Computed values

* Bi3SbS2Te4 in Cm: PET-OMat-S (machine-learned potential) (remark: doubtful: it relaxed to a cell whose proportions differ from the given one's by over 8%) ΔEf -0.23 eV atom⁻¹
* bulk Janus 3R-MoSSe, atomically thin sheet, 1-layer-thick film: PBE+D3(BJ) ΔEf -0.73 eV atom⁻¹